Formula & Symmetry & System & Functional & Remark & Result \\
\hline
InGaPAs & Pm & -3% isotropic strain within the (100) plane & PET-OMat-S (machine-learned potential) & - & energy relative to the unstrained cell 19.63 meV/atom; mean in-plane stress, positive in tension -4.357 GPa \\
high quartz (SiO₂) & - & +2.4% isotropic strain within the (101̄0) plane & rigid-ion Morse (force field) & - & energy relative to the unstrained cell 10.45 meV/atom; mean in-plane stress, positive in tension 4.988 GPa \\
Pb₂MnS₃ & C2/m & +1.6% (100) biaxial strain, out-of-plane dimension fixed & MACE-MPA-0 (machine-learned potential) & - & energy relative to the unstrained cell 4.726 meV/atom; mean in-plane stress, positive in tension 1.938 GPa \\
ZrTaC₂ & R3̄m & +2.4% axial strain in the [0001] direction & PET-OMat-S (machine-learned potential) & - & energy relative to the unstrained cell 8.571 meV/atom; uniaxial stress, positive in tension 9.409 GPa \\
W2MoS3Se3 & - & sheet, +3.6% uniaxial strain in its plane, at right angles to a shortest lattice vector & r²SCAN & - & energy relative to the unstrained cell 14.54 meV/atom; uniaxial stress, positive in tension 4.178 N/m \\
rutile SnO₂ & P4₂/mnm & +1.2% isotropic strain within the (110) plane & rigid-ion Morse (force field) & - & energy relative to the unstrained cell 5.325 meV/atom; mean in-plane stress, positive in tension 5.800 GPa \\
Hf3ZrO8 & P1 & +1.5% shear strain between [010] and [001] & GGA-PBEsol & - & energy relative to the unstrained cell 0.807 meV/atom; shear stress 1.509 GPa \\
AlB3N2P2 & - & sheet, +1.5% biaxial strain in its plane & GGA-PBEsol & - & energy relative to the unstrained cell 5.665 meV/atom; mean in-plane stress, positive in tension 3.246 N/m \\
IrCoGeSi & P21 & +3% biaxial strain in the (001) plane, other dimensions held & GGA-PBE & - & energy relative to the unstrained cell 19.74 meV/atom; mean in-plane stress, positive in tension 6.341 GPa \\
K₃TaNb₂O₉ & P4/mmm & [001], [110] shear strain component = +3.38% & GGA-PBEsol & - & energy relative to the unstrained cell 4.346 meV/atom; shear stress 3.261 GPa \\
Ga₂AlAs₃ & I4̄m2 & +3% isotropic strain within the (001) plane & PET-MAD-S 1.6 (machine-learned potential) & - & energy relative to the unstrained cell 12.95 meV/atom; mean in-plane stress, positive in tension 2.975 GPa \\
Pt₃Cd₃In₂ & Pmm2 & uniaxial [010] strain of -1.5%, laterally clamped & MACE-MPA-0 (machine-learned potential) & - & energy relative to the unstrained cell 1.913 meV/atom; uniaxial stress, positive in tension -2.245 GPa \\
BaSrZr₂O₆ & P4/mmm & [100], [001] shear strain component = +2.25% & rigid-ion Morse (force field) & - & energy relative to the unstrained cell 1.742 meV/atom; shear stress 1.705 GPa \\
CoNi₃Si₄ & Pm & [100], [010] shear strain component = +3% & MACE-MPA-0 (machine-learned potential) & - & energy relative to the unstrained cell 4.348 meV/atom; shear stress 3.881 GPa \\
Ga₅As₄Sb & R3m & +1.2% axial strain in the [0001] direction & PET-OMat-S (machine-learned potential) & - & energy relative to the unstrained cell 1.135 meV/atom; uniaxial stress, positive in tension 1.232 GPa \\
InSbTe₃ & - & 2D form, in-plane εxx = εyy = +3% & PET-MAD-S 1.6 (machine-learned potential) & - & energy relative to the unstrained cell 13.49 meV/atom; mean in-plane stress, positive in tension 2.131 N/m \\
Ti₂GeSi₃ & C222 & +1.5% axial strain in the [001] direction & GGA-PBE & - & energy relative to the unstrained cell 3.295 meV/atom; uniaxial stress, positive in tension 4.934 GPa \\
Sc₄Ir₇Co & C2/m & uniaxial [001] strain of +2.4%, laterally clamped & r²SCAN & doubtful: it includes the strain energy of another functional's geometry & energy relative to the unstrained cell 2.611 meV/atom \\
HfWN & Cm & [100], [001] shear strain component = +3.38% & PET-MAD-S 1.6 (machine-learned potential) & - & energy relative to the unstrained cell 6.457 meV/atom; shear stress 4.722 GPa \\
In₂WO₆ & P4₂/mnm & -2% isotropic strain within the (001) plane & GGA-PBE & - & energy relative to the unstrained cell 9.165 meV/atom; mean in-plane stress, positive in tension -5.907 GPa \\
hexagonal diamond Si & - & -1% isotropic strain within the (101̄0) plane & LDA & - & energy relative to the unstrained cell 2.798 meV/atom; mean in-plane stress, positive in tension -2.317 GPa \\
rock-salt ZrN & - & -0.8% axial strain in the [110] direction & SevenNet-l3i5 (machine-learned potential) & - & energy relative to the unstrained cell 0.697 meV/atom; uniaxial stress, positive in tension -2.282 GPa \\
LiYPCl & R3m & +0.75% isotropic strain within the (0001) plane & PET-MAD-S 1.6+D3(BJ) (machine-learned potential) & - & energy relative to the unstrained cell 0.837 meV/atom; mean in-plane stress, positive in tension 0.833 GPa \\
TiNbRu₄IrAl₃ & Amm2 & -2.25% isotropic strain within the (100) plane & PET-OMAD-S (machine-learned potential) & - & energy relative to the unstrained cell 16.61 meV/atom; mean in-plane stress, positive in tension -8.628 GPa \\